Relaxed structures from a DFT study of Cl substituting for Si at the coincidence interface of Si-terminated NiSi2(111) with N-terminated TiN(111)

They can include metastable forms and reference structures, such as a clean host or a free molecule. Learned potentials proposed many of the starting structures, and made any amorphous part.

A periodic cell (ClN48Ni36Si71Ti36), relaxed in r2SCAN with the first 45 atoms held:
192
Lattice="9.52 3.2978 0 -7.616 6.5957 0 -0.0159 -0.3525 24.9285" pbc="T T T"
Ti 0.306 1.656 19.233
Ti 2.287 3.661 19.218
Ti -0.454 4.377 19.205
Ti -3.348 4.911 19.335
Ti -6.318 5.461 19.349
Ti 3.211 0.944 19.36
Ti -2.504 2.222 19.355
Ti 8.033 2.756 19.421
Ti 5.094 3.204 19.421
Ti 4.212 5.913 19.357
Ti 1.45 6.527 19.365
Ti -1.447 7.036 19.392
N 1.895 2.041 20.399
N -0.888 2.814 20.391
N 1.159 4.834 20.39
N 4.813 1.485 20.456
N 6.697 3.858 20.46
N -1.688 5.34 20.525
N 0.177 7.631 20.457
N 0.099 0.089 20.561
N -3.789 3.319 20.61
N 3.753 4.257 20.557
N -4.71 5.871 20.609
N 3.059 7.093 20.62
Si -4.98 4.329 21.495
Si 1.004 1.163 21.707
Si -1.187 4.036 21.697
Si 2.369 4.491 21.696
Si 6.536 4.207 22.139
Si 0.58 7.601 22.135
Si -3.011 7.752 22.138
Ni -3.132 3.182 22.677
Ni -4.908 6.486 22.681
Ni 2.627 6.594 22.68
Ni 0.74 3.223 22.897
Ni 8.427 3.162 22.915
Ni 4.562 3.312 22.918
Ni -1.251 6.493 22.939
Si -1.142 2.089 23.432
Si 2.664 2.154 23.442
Si 0.696 5.419 23.445
Si 6.453 2.124 23.494
Si -3.08 5.336 23.52
Si 4.481 5.473 23.521
Si 2.723 8.744 23.526
Si -3.074 3.581 0.048
Si -4.917 6.863 0.054
Si 2.675 6.933 0.054
Si 0.774 3.593 0.174
Si 4.549 3.646 0.191
Si 8.434 3.604 0.189
Si -1.166 6.846 0.204
Ni 2.69 2.45 0.9
Ni -1.17 2.518 0.896
Ni 6.478 2.499 0.895
Ni 0.797 5.822 0.888
Ni 4.558 5.846 0.942
Ni 2.712 9.099 0.948
Ni -3.066 5.749 0.954
Si 0.761 1.413 1.65
Si 2.672 4.687 1.625
Si 6.466 4.711 1.649
Si -4.952 4.707 1.729
Si -1.121 4.707 1.657
Si -3.036 7.967 1.671
Si 0.785 8.005 1.657
Si -1.137 2.533 3.221
Si 2.688 2.502 3.223
Si 6.487 2.508 3.231
Si 0.785 5.817 3.208
Si 4.59 5.848 3.239
Si 2.682 9.123 3.246
Si -3.059 5.798 3.256
Ni 2.697 4.711 3.921
Ni 0.76 1.441 3.965
Ni -1.114 4.738 3.981
Ni 6.493 4.721 3.964
Ni -3.03 7.989 4
Ni 0.777 8.003 3.974
Ni -4.963 4.736 4.06
Si -3.018 3.624 4.731
Si 0.786 3.63 4.734
Si 4.605 3.624 4.719
Si 8.392 3.623 4.735
Si -1.118 6.905 4.803
Si 2.668 6.897 4.774
Si -4.983 6.954 4.81
Si 2.728 4.74 6.253
Si -3.044 8.033 6.324
Si 0.777 7.992 6.31
Si 0.678 1.517 6.399
Si -1.109 4.689 6.39
Si -4.988 4.781 6.364
Si 6.575 4.782 6.356
Ni 4.623 3.637 6.973
Ni 8.389 3.553 6.983
Ni -3.087 3.694 6.963
Ni 0.873 3.719 6.975
Ni 2.669 6.886 7.085
Ni -5.002 7 7.116
Ni -1.124 6.953 7.119
Si 4.601 5.811 7.796
Si -3.067 5.911 7.798
Si 2.702 2.607 7.879
Si 6.475 2.577 7.879
Si 0.748 5.838 7.917
Si 2.66 9.075 7.881
Ni -1.076 2.539 8.214
Si -3.008 3.833 9.193
Si 4.51 3.644 9.316
Si 8.429 3.559 9.258
Si 0.829 3.692 9.261
Si 2.553 6.782 9.505
Si -5.148 7.144 9.524
Si -1.213 7.063 9.521
Ni -3.153 6.073 10.045
Ni 6.479 2.605 10.144
Ni 4.648 5.881 10.056
Ni 0.441 1.587 10.197
Ni 2.697 2.753 10.203
Ni 0.516 5.783 10.195
Ni 2.552 8.951 10.188
Si -1.169 3.02 10.504
Si -4.874 4.776 10.529
Cl 6.412 4.734 11.031
Si 4.565 1.587 11.214
Si 0.502 7.859 11.272
Si -1.52 5.18 11.366
Si 2.302 3.768 12.203
Si 0.354 1.6 12.323
Si -6.233 5.47 12.346
Si 4.252 6.071 12.287
N 4.766 1.56 13.006
N 3.774 4.468 13.035
N 0.195 7.654 13.04
N 1.88 2.216 13.142
N -1.793 5.353 13.076
N 3.05 7.153 13.115
N 0.224 -0.004 13.155
N 1.151 4.783 13.153
N -0.794 2.543 13.269
N -3.868 3.162 13.267
N -4.809 5.96 13.269
N 6.743 3.745 13.416
Ti 6.415 2.067 14.163
Ti -2.17 3.7 14.203
Ti -0.177 5.945 14.165
Ti -3.125 6.491 14.163
Ti -1.273 0.962 14.404
Ti 3.607 2.628 14.355
Ti 5.487 4.773 14.372
Ti 1.619 8.168 14.406
Ti 1.723 0.537 14.526
Ti 0.679 3.271 14.45
Ti -4.952 4.343 14.524
Ti 2.584 5.466 14.454
N -0.583 4.349 15.536
N -1.49 7.055 15.492
N 3.321 1.013 15.594
N 0.384 1.575 15.648
N -2.487 2.107 15.598
N 7.995 2.646 15.624
N 5.148 3.176 15.602
N 2.324 3.774 15.604
N -3.359 4.868 15.563
N 1.326 6.549 15.585
N -6.28 5.442 15.662
N 4.196 5.957 15.657
Ti 4.845 1.547 16.829
Ti 2.014 2.125 16.844
Ti -0.878 2.672 16.824
Ti 1.036 4.911 16.799
Ti -1.834 5.409 16.762
Ti -4.636 5.972 16.846
Ti 0.105 7.625 16.844
Ti 0.095 -0.076 16.887
Ti -3.748 3.213 16.858
Ti 6.714 3.746 16.877
Ti 3.894 4.34 16.865
Ti 2.928 7.101 16.887
N 0.715 3.237 17.994
N -2.145 3.801 18.043
N 1.666 0.473 18.07
N -1.246 1.039 18.083
N 6.429 2.113 18.146
N 3.614 2.622 18.08
N -4.989 4.333 18.106
N 5.464 4.853 18.118
N 2.638 5.424 18.066
N -0.208 6.011 18.058
N -3.052 6.516 18.095
N 1.649 8.195 18.119

A periodic cell (ClN48Ni36Si71Ti36), relaxed in r2SCAN with the first 45 atoms held:
192
Lattice="9.52 3.2978 0 -7.616 6.5957 0 -0.0159 -0.3525 24.9285" pbc="T T T"
Ti 0.306 1.656 19.233
Ti 2.287 3.661 19.218
Ti -0.454 4.377 19.205
Ti -3.348 4.911 19.335
Ti -6.318 5.461 19.349
Ti 3.211 0.944 19.36
Ti -2.504 2.222 19.355
Ti 8.033 2.756 19.421
Ti 5.094 3.204 19.421
Ti 4.212 5.913 19.357
Ti 1.45 6.527 19.365
Ti -1.447 7.036 19.392
N 1.895 2.041 20.399
N -0.888 2.814 20.391
N 1.159 4.834 20.39
N 4.813 1.485 20.456
N 6.697 3.858 20.46
N -1.688 5.34 20.525
N 0.177 7.631 20.457
N 0.099 0.089 20.561
N -3.789 3.319 20.61
N 3.753 4.257 20.557
N -4.71 5.871 20.609
N 3.059 7.093 20.62
Si -4.98 4.329 21.495
Si 1.004 1.163 21.707
Si -1.187 4.036 21.697
Si 2.369 4.491 21.696
Si 6.536 4.207 22.139
Si 0.58 7.601 22.135
Si -3.011 7.752 22.138
Ni -3.132 3.182 22.677
Ni -4.908 6.486 22.681
Ni 2.627 6.594 22.68
Ni 0.74 3.223 22.897
Ni 8.427 3.162 22.915
Ni 4.562 3.312 22.918
Ni -1.251 6.493 22.939
Si -1.142 2.089 23.432
Si 2.664 2.154 23.442
Si 0.696 5.419 23.445
Si 6.453 2.124 23.494
Si -3.08 5.336 23.52
Si 4.481 5.473 23.521
Si 2.723 8.744 23.526
Si -3.096 3.569 0.054
Si -4.933 6.852 0.056
Si 2.661 6.917 0.057
Si 0.746 3.581 0.176
Si 4.524 3.63 0.194
Si 8.415 3.588 0.191
Si -1.181 6.833 0.208
Ni 2.656 2.438 0.899
Ni -1.199 2.497 0.901
Ni 6.454 2.489 0.899
Ni 0.781 5.809 0.9
Ni 2.693 9.081 0.95
Ni -3.084 5.737 0.957
Ni 4.535 5.823 0.956
Si 2.648 4.665 1.65
Si 0.732 1.394 1.658
Si -4.972 4.688 1.732
Si -1.143 4.686 1.656
Si 6.44 4.694 1.674
Si -3.066 7.958 1.668
Si 0.76 7.993 1.662
Si -1.182 2.497 3.232
Si 2.636 2.474 3.23
Si 6.443 2.495 3.242
Si 0.754 5.792 3.225
Si -3.089 5.776 3.263
Si 4.548 5.814 3.263
Si 2.646 9.088 3.253
Ni 0.709 1.401 3.972
Ni -1.146 4.699 3.972
Ni 2.652 4.672 3.959
Ni 6.45 4.696 4.001
Ni -3.083 7.979 3.989
Ni 0.732 7.988 3.976
Ni -4.991 4.706 4.059
Si -3.056 3.599 4.763
Si 0.738 3.585 4.759
Si 4.563 3.599 4.769
Si 8.346 3.594 4.782
Si -5.025 6.92 4.808
Si -1.171 6.879 4.762
Si 2.626 6.872 4.775
Si 2.66 4.697 6.325
Si -3.119 8.012 6.325
Si 0.719 7.955 6.33
Si 0.616 1.444 6.418
Si -5.038 4.73 6.381
Si -1.144 4.656 6.379
Si 6.514 4.762 6.419
Ni 8.325 3.512 7.04
Ni 0.787 3.633 7.006
Ni 4.582 3.602 7.034
Ni -3.106 3.678 7.002
Ni -1.221 6.894 7.03
Ni 2.615 6.861 7.038
Ni -5.061 6.961 7.094
Si -3.136 5.875 7.81
Si 6.425 2.486 7.876
Si 2.659 2.581 7.915
Si 0.683 5.821 7.893
Si 4.546 5.808 7.853
Si 2.606 9.007 7.936
Ni -1.173 2.459 8.307
Si 0.61 3.637 9.298
Si -3.017 3.718 9.252
Si 4.57 3.594 9.449
Si 8.297 3.568 9.359
Si -1.327 6.962 9.419
Si -5.236 7.068 9.471
Ni 6.437 2.496 10.137
Ni 4.792 5.772 10.145
Ni -3.256 5.992 10.057
Ni 0.4 1.602 10.207
Ni 2.668 2.639 10.211
Ni 0.313 5.754 10.173
Ni 2.482 8.973 10.242
Si -5.002 4.703 10.381
Cl 2.446 5.743 10.645
Si -1.474 2.678 10.764
Si 4.589 1.533 11.218
Si -1.576 5.066 11.335
Si 0.425 7.874 11.268
Si 6.477 4.289 11.441
Si 2.329 3.765 12.2
Si 0.416 1.597 12.334
Si -6.238 5.449 12.338
Si 4.339 6.036 12.31
N 4.771 1.568 13.009
N 0.182 7.667 13.033
N 6.695 3.842 13.144
N 3.791 4.448 13.071
N -1.789 5.343 13.063
N 3.106 7.141 13.14
N 0.231 -0.003 13.163
N 1.905 2.204 13.171
N 1.168 4.755 13.174
N -4.804 5.952 13.249
N -0.765 2.551 13.251
N -3.824 3.179 13.297
Ti -0.176 5.959 14.121
Ti -3.094 6.496 14.145
Ti 6.419 2.08 14.188
Ti -2.146 3.71 14.229
Ti -1.266 0.978 14.375
Ti 3.629 2.634 14.352
Ti 5.475 4.812 14.427
Ti 2.597 5.471 14.45
Ti 1.62 8.18 14.395
Ti 1.734 0.52 14.522
Ti 0.692 3.266 14.462
Ti -4.936 4.354 14.528
N -0.568 4.355 15.537
N -1.484 7.057 15.463
N 3.329 1.013 15.587
N 0.383 1.569 15.639
N -2.471 2.11 15.593
N 7.986 2.66 15.581
N 5.166 3.177 15.584
N 2.333 3.775 15.61
N -3.349 4.878 15.572
N 1.328 6.553 15.574
N -6.275 5.442 15.66
N 4.2 5.965 15.662
Ti 4.847 1.558 16.825
Ti 2.014 2.126 16.844
Ti -0.882 2.664 16.819
Ti 1.037 4.914 16.804
Ti -1.817 5.431 16.751
Ti 0.105 7.632 16.822
Ti 0.086 -0.077 16.87
Ti -3.736 3.208 16.86
Ti 6.724 3.751 16.858
Ti 3.899 4.332 16.865
Ti -4.632 5.973 16.858
Ti 2.946 7.101 16.881
N 0.713 3.237 17.99
N -2.137 3.81 18.04
N 1.661 0.468 18.065
N -1.246 1.037 18.08
N 6.435 2.118 18.138
N 3.611 2.621 18.082
N -4.985 4.331 18.108
N 5.47 4.852 18.115
N 2.642 5.424 18.064
N -0.203 6.02 18.057
N -3.048 6.521 18.093
N 1.654 8.192 18.113

A periodic cell (ClN48Ni36Si71Ti36), relaxed in r2SCAN with the first 45 atoms held:
192
Lattice="9.52 3.2978 0 -7.616 6.5957 0 -0.0159 -0.3525 24.9285" pbc="T T T"
Ti 0.306 1.656 19.233
Ti 2.287 3.661 19.218
Ti -0.454 4.377 19.205
Ti -3.348 4.911 19.335
Ti -6.318 5.461 19.349
Ti 3.211 0.944 19.36
Ti -2.504 2.222 19.355
Ti 8.033 2.756 19.421
Ti 5.094 3.204 19.421
Ti 4.212 5.913 19.357
Ti 1.45 6.527 19.365
Ti -1.447 7.036 19.392
N 1.895 2.041 20.399
N -0.888 2.814 20.391
N 1.159 4.834 20.39
N 4.813 1.485 20.456
N 6.697 3.858 20.46
N -1.688 5.34 20.525
N 0.177 7.631 20.457
N 0.099 0.089 20.561
N -3.789 3.319 20.61
N 3.753 4.257 20.557
N -4.71 5.871 20.609
N 3.059 7.093 20.62
Si -4.98 4.329 21.495
Si 1.004 1.163 21.707
Si -1.187 4.036 21.697
Si 2.369 4.491 21.696
Si 6.536 4.207 22.139
Si 0.58 7.601 22.135
Si -3.011 7.752 22.138
Ni -3.132 3.182 22.677
Ni -4.908 6.486 22.681
Ni 2.627 6.594 22.68
Ni 0.74 3.223 22.897
Ni 8.427 3.162 22.915
Ni 4.562 3.312 22.918
Ni -1.251 6.493 22.939
Si -1.142 2.089 23.432
Si 2.664 2.154 23.442
Si 0.696 5.419 23.445
Si 6.453 2.124 23.494
Si -3.08 5.336 23.52
Si 4.481 5.473 23.521
Si 2.723 8.744 23.526
Si -3.105 3.572 0.054
Si -4.944 6.858 0.053
Si 2.653 6.922 0.056
Si 0.74 3.588 0.174
Si 4.518 3.635 0.196
Si 8.408 3.588 0.189
Si -1.194 6.836 0.207
Ni 2.647 2.445 0.899
Ni -1.204 2.497 0.887
Ni 6.449 2.487 0.896
Ni -3.105 5.744 0.95
Ni 0.771 5.814 0.898
Ni 4.524 5.83 0.961
Ni 2.686 9.087 0.95
Si -1.16 4.689 1.633
Si 0.723 1.399 1.657
Si -4.986 4.695 1.743
Si 2.636 4.671 1.651
Si 6.433 4.696 1.661
Si -3.076 7.964 1.665
Si 0.756 7.996 1.663
Si -1.194 2.5 3.215
Si 2.624 2.477 3.228
Si 6.441 2.497 3.236
Si 0.731 5.797 3.22
Si -3.124 5.787 3.255
Si 4.532 5.823 3.267
Si 2.634 9.1 3.256
Ni -1.187 4.707 3.931
Ni 0.698 1.409 3.974
Ni 2.632 4.675 3.962
Ni 6.442 4.697 3.977
Ni -3.09 7.989 3.981
Ni 0.731 7.988 3.981
Ni -5.016 4.72 4.082
Si -3.08 3.596 4.747
Si 0.698 3.599 4.735
Si -1.185 6.884 4.744
Si 4.553 3.603 4.756
Si 8.336 3.599 4.778
Si -5.032 6.945 4.826
Si 2.614 6.871 4.802
Si -1.225 4.678 6.308
Si 2.629 4.669 6.305
Si -3.12 8.024 6.332
Si 0.727 7.962 6.328
Si 0.606 1.461 6.445
Si -5.062 4.784 6.409
Si 6.518 4.758 6.382
Ni 8.307 3.501 7.038
Ni 4.58 3.623 7.017
Ni -3.147 3.67 6.989
Ni 0.689 3.681 6.97
Ni -1.211 6.892 7.003
Ni 2.603 6.848 7.1
Ni -5.044 7.032 7.098
Si 6.407 2.459 7.846
Si 4.544 5.782 7.837
Si -3.156 5.862 7.804
Si 0.64 5.805 7.866
Si 2.586 2.678 7.994
Si 2.647 9.111 7.961
Ni -1.233 2.415 8.292
Si -3.093 3.642 9.245
Si 0.503 3.596 9.272
Si 8.236 3.478 9.369
Si 4.586 3.57 9.393
Si -1.249 6.826 9.363
Si 2.515 6.491 9.487
Ni 0.334 1.506 10.134
Ni 6.382 2.384 10.132
Ni 2.521 4.157 10.054
Ni -3.198 5.826 10.071
Ni 0.467 5.672 10.184
Ni 4.642 5.691 10.152
Ni 2.331 8.713 10.181
Si -5.096 4.611 10.344
Cl 3.034 0.954 10.648
Si -1.497 2.617 10.712
Si 0.46 7.729 11.28
Si 6.463 4.252 11.415
Si -1.486 5.015 11.361
Si -2.599 7.878 11.42
Si 2.242 3.93 12.222
Si 0.414 1.611 12.294
Si -6.202 5.429 12.309
Si 4.326 6.007 12.29
N 0.271 -0.002 13.109
N 4.837 1.528 13.099
N 1.91 2.298 13.051
N 6.696 3.818 13.126
N 3.771 4.452 13.097
N -1.765 5.332 13.082
N 3.091 7.121 13.105
N 0.177 7.653 13.051
N -0.759 2.553 13.226
N 1.132 4.839 13.246
N -3.828 3.165 13.27
N -4.788 5.94 13.26
Ti 6.45 2.091 14.248
Ti -2.156 3.704 14.229
Ti -0.192 5.97 14.178
Ti -3.105 6.456 14.209
Ti 3.622 2.649 14.323
Ti -1.255 0.983 14.356
Ti 5.485 4.803 14.414
Ti 1.628 8.185 14.38
Ti 1.736 0.511 14.509
Ti 0.691 3.269 14.453
Ti -4.939 4.335 14.511
Ti 2.606 5.487 14.486
N -0.566 4.347 15.55
N -1.481 7.057 15.505
N 3.326 1.019 15.582
N 0.39 1.573 15.618
N -2.466 2.102 15.583
N 8.003 2.666 15.586
N 5.162 3.179 15.586
N 2.334 3.773 15.605
N -3.35 4.864 15.577
N -6.267 5.446 15.649
N 1.335 6.565 15.595
N 4.209 5.964 15.668
Ti 4.848 1.557 16.825
Ti 2.016 2.122 16.833
Ti -0.874 2.657 16.814
Ti -3.731 3.213 16.85
Ti 1.042 4.91 16.816
Ti -1.811 5.423 16.769
Ti -4.627 5.97 16.85
Ti 0.115 7.637 16.84
Ti 0.085 -0.072 16.857
Ti 6.73 3.753 16.855
Ti 3.903 4.33 16.863
Ti 2.951 7.113 16.89
N 0.717 3.233 17.989
N -2.134 3.804 18.042
N 1.665 0.468 18.061
N -1.245 1.036 18.081
N 6.434 2.122 18.139
N 3.609 2.621 18.08
N -4.978 4.332 18.109
N 5.473 4.851 18.114
N 2.647 5.427 18.064
N -0.202 6.022 18.063
N -3.049 6.52 18.094
N 1.659 8.197 18.116

A slab (ClN48Ni36Si71Ti36), relaxed in r2SCAN with the first 45 atoms held:
192
Lattice="9.52 3.2978 0 -7.616 6.5957 0 0 0 37.05" pbc="T T F"
Ti 0.306 1.656 12.431
Ti 2.287 3.661 12.417
Ti -0.454 4.377 12.404
Ti -3.348 4.911 12.533
Ti 3.202 8.759 12.548
Ti -2.504 2.222 12.554
Ti 5.094 3.204 12.62
Ti 4.212 5.913 12.556
Ti 1.45 6.527 12.563
Ti -1.447 7.036 12.591
Ti -4.405 7.54 12.559
Ti 0.417 9.352 12.62
N 1.895 2.041 13.598
N -0.888 2.814 13.59
N 1.159 4.834 13.589
N 6.697 3.858 13.659
N -1.688 5.34 13.724
N 0.177 7.631 13.656
N -2.803 8.081 13.655
N 0.099 0.089 13.759
N -3.789 3.319 13.809
N 3.753 4.257 13.755
N -4.71 5.871 13.808
N 3.059 7.093 13.819
Si -4.98 4.329 14.694
Si 1.004 1.163 14.906
Si -1.187 4.036 14.895
Si 2.369 4.491 14.895
Si 6.536 4.207 15.338
Si 0.58 7.601 15.334
Si -3.011 7.752 15.336
Ni -3.132 3.182 15.876
Ni -4.908 6.486 15.88
Ni 2.627 6.594 15.879
Ni 0.74 3.223 16.095
Ni 8.427 3.162 16.114
Ni 4.562 3.312 16.117
Ni -1.251 6.493 16.138
Si -1.142 2.089 16.631
Si 2.664 2.154 16.641
Si 0.696 5.419 16.644
Si -3.08 5.336 16.718
Si 4.481 5.473 16.72
Si -1.163 8.72 16.693
Si 2.723 8.744 16.725
N 1.996 2.124 6.501
N -0.874 2.677 6.5
N -3.728 3.229 6.519
N 6.744 3.774 6.528
N 3.9 4.328 6.516
N 1.041 4.886 6.5
N -1.82 5.434 6.512
N -4.672 5.974 6.518
N 2.944 7.082 6.52
N 0.085 7.636 6.527
N -2.762 8.175 6.526
N 1.985 9.821 6.516
Ti -1.184 1.028 7.331
Ti 3.579 2.681 7.33
Ti 0.72 3.23 7.298
Ti -2.134 3.782 7.318
Ti -4.992 4.329 7.335
Ti 5.485 4.878 7.343
Ti 2.627 5.426 7.323
Ti -0.233 5.98 7.326
Ti -3.09 6.533 7.337
Ti -5.947 7.078 7.322
Ti 1.67 8.173 7.342
Ti -1.184 8.726 7.362
N 0.392 1.575 8.839
N 2.318 3.772 8.839
N -0.547 4.34 8.835
N 5.162 3.218 8.886
N -3.403 4.881 8.879
N -6.265 5.43 8.883
N 7.048 5.429 8.867
N 4.211 5.973 8.883
N 1.366 6.543 8.866
N -1.489 7.083 8.881
N -4.349 7.61 8.866
N 0.394 9.285 8.886
Ti 1.992 2.111 9.978
Ti -0.881 2.685 9.974
Ti 3.898 4.327 10.013
Ti 1.054 4.89 9.973
Ti -1.818 5.434 9.998
Ti -4.674 5.966 10.036
Ti -7.534 6.525 10.014
Ti 5.785 6.53 10.035
Ti 2.951 7.086 10.043
Ti 6.732 3.783 10.067
Ti 0.102 7.642 10.062
Ti -2.767 8.16 10.06
N 0.719 3.228 11.178
N -2.138 3.797 11.239
N 2.64 5.42 11.249
N -5.958 7.066 11.249
N 3.586 2.629 11.268
N -4.992 4.328 11.297
N 8.289 4.347 11.269
N 5.463 4.866 11.301
N -0.192 6.013 11.259
N -3.069 6.52 11.29
N 1.669 8.198 11.3
N -1.183 8.73 11.346
Si -3.104 3.207 18.184
Si -4.942 6.489 18.189
Si 2.654 6.559 18.191
Si 0.741 3.221 18.308
Si 8.411 3.228 18.322
Si 4.516 3.268 18.325
Si -1.187 6.474 18.338
Ni -1.202 2.138 19.036
Ni 2.65 2.075 19.041
Ni 0.773 5.448 19.036
Ni -1.166 8.727 19.025
Ni -3.089 5.374 19.086
Ni 4.529 5.459 19.092
Ni 2.684 8.725 19.096
Si 0.725 1.036 19.813
Si -1.148 4.324 19.802
Si 2.64 4.306 19.79
Si 6.439 4.332 19.815
Si -3.063 7.595 19.801
Si 0.75 7.631 19.804
Si -4.975 4.324 19.864
Si -1.179 2.134 21.373
Si 2.643 2.107 21.373
Si -3.083 5.402 21.392
Si 0.749 5.423 21.364
Si 4.556 5.442 21.398
Si -1.167 8.726 21.371
Si 2.642 8.725 21.4
Ni -1.147 4.332 22.129
Ni 2.652 4.307 22.11
Ni -3.062 7.604 22.121
Ni 0.721 7.618 22.133
Ni 0.713 1.041 22.152
Ni -4.983 4.332 22.192
Ni 6.46 4.327 22.155
Si -3.048 3.229 22.923
Si 0.734 3.229 22.935
Si 4.571 3.218 22.9
Si 8.35 3.221 22.946
Si -1.173 6.498 22.948
Si 2.627 6.514 22.897
Si -4.999 6.55 22.918
Si 2.671 4.324 24.45
Si -4.998 4.358 24.493
Si -3.07 7.62 24.455
Si 0.703 7.582 24.47
Si 0.624 1.091 24.588
Si -1.152 4.255 24.552
Si 6.552 4.367 24.57
Ni 8.344 3.107 25.232
Ni 4.585 3.208 25.173
Ni -3.109 3.278 25.184
Ni 0.806 3.293 25.218
Ni 2.618 6.519 25.188
Ni -4.998 6.583 25.195
Ni -1.206 6.502 25.255
Si 4.545 5.417 25.89
Si 2.657 2.175 26.015
Si -3.107 5.426 26.026
Si 0.724 5.449 26.03
Si -1.185 8.705 26.047
Si 2.65 8.699 26.007
Ni -1.143 2.077 26.466
Si -3.026 3.209 27.504
Si 4.515 3.219 27.53
Si -4.998 6.577 27.48
Si 0.67 3.228 27.569
Si 8.358 3.175 27.581
Si 2.62 6.505 27.585
Si -1.206 6.564 27.622
Ni 4.552 5.413 28.072
Ni 2.671 2.182 28.313
Ni -3.118 5.432 28.313
Ni 0.688 5.422 28.306
Ni 2.715 8.642 28.291
Ni -1.209 8.758 28.343
Ni 0.469 1.157 28.419
Si -1.365 2.143 28.986
Si 2.675 4.4 29.105
Si -1.204 4.494 29.14
Si 4.567 7.494 29.144
Si -3.109 7.628 29.073
Si 0.732 7.632 29.088
Si 6.119 4.261 29.362
Si -5.674 6.951 29.892
Si 4.373 5.444 30.517
Cl 0.819 7.762 31.165
